DFT results

* Fe2MnPd [P3m1], +2% biaxial strain in the (0001) plane, other dimensions held: r2SCAN (remark: not the ground state) total magnetic moment per atom 2.38 μ_B/atom
* CaCrO6Y2 [R-3], -3% biaxial strain in the (0001) plane: AM05 average DOS within approximately ±0.2 eV of the Fermi level 0.561 states/eV per atom, near-E_F spin polarization 100 %, largest on-site spin moment 1.891 μ_B
* CoEu3O4 [Pm-3m]: MACE-MPA-0 (machine-learned potential) aggregate compressional wave velocity V_P 4.744 km s⁻¹, transverse acoustic velocity v_T in polycrystalline form 2.783 km s⁻¹, Debye temperature Θ_D from the average sound velocity 372.9 K
* AsSbSe2Te [P2/m]: PET-MAD-S 1.6+D3(BJ) (machine-learned potential) ΔE_f -0.10 eV/atom
* Cd3MgO8Zn4 [P3m1], +0.75% biaxial strain in the (0001) plane: PBE lattice parameter along the a axis 3.423 Å, unit-cell edge length c 22.29 Å, ρ 5.516 g/cm³, mean nearest-neighbour distance 2.033 Å, shortest Zn nearest-neighbour distance 1.978 Å, maximum first-shell bond length around zinc 2.064 Å
* PdS6Ta2 [C2/m]: LDA (remark: doubtful: it includes the strain energy of another functional's geometry) ΔE_f -1.01 eV/atom
* tetragonal As2BaNi2, +2% uniaxial strain along [001], other dimensions held: MACE-MPA-0 (machine-learned potential) E(ε) − E(0) 1.506 meV atom⁻¹, longitudinal stress in uniaxial tension (+) or compression (−) 1.092 GPa
* BaINSr [R3m]: PBEsol (remark: without LO-TO splitting) highest-frequency Γ mode without LO–TO splitting 345 cm⁻¹
* O6Si2Sn [C2], +3% uniaxial strain along [100]: GW (G0W0 from PBE) theoretical bandgap 6.09 eV
* AlGaBi2 [P4/mmm]: PET-OMAD-S (machine-learned potential) (remark: without LO-TO splitting) highest-frequency Γ mode without LO–TO splitting 144 cm⁻¹
* CGePb4Sn2 [Pm]: PBEsol average volume per atom 26.6 Å3/atom
* BN2Sc [P3m1]: PET-OMat-S (machine-learned potential) lowest q = 0 optical phonon frequency ν_opt (minus sign if imaginary) -53.29 cm⁻¹